Calculated properties

With PBEsol, we obtain for SnMgSeO₆ in P312, no. 149 an elastic constant C33 of 155.6 GPa, an elastic constant C44 of 40.06 GPa, a Poisson's ratio (Hill average) of 0.292, a longitudinal speed of sound in a polycrystal of 6.158 km/s, a transverse speed of sound in a polycrystal of 3.337 km/s and an elastic Debye temperature of 496.9 K.
With MS-PBEl, we obtain for CdAg₂GeTe₄ in I-4, no. 82 a volume of 32.2 Å³/atom.